Simulation summary

pyrite-type palladium diantimonide | DFT-PBEsol (remark: without LO-TO splitting) | maximum zone-center phonon frequency (no LO-TO splitting) 197 cm^-1
LiPb2Sn (Fm-3m) | DFT-PBEsol (remark: without LO-TO splitting) | maximum zone-center phonon frequency (no LO-TO splitting) 166 cm^-1
cubic perovskite CsCaBr3 (Pm-3m) | DFT-PBEsol (remark: without LO-TO splitting) | maximum zone-center phonon frequency (no LO-TO splitting) 207 cm^-1
TaNb2C3 (P-3m1) | DFT-PBEsol (remark: without LO-TO splitting) | maximum zone-center phonon frequency (no LO-TO splitting) 664 cm^-1